Calculated properties

Formula, Symmetry, Theory, Bulk modulus K [GPa]
C1 N2 Nb1 Ti2, "I4mm, #107", PBEsol, 297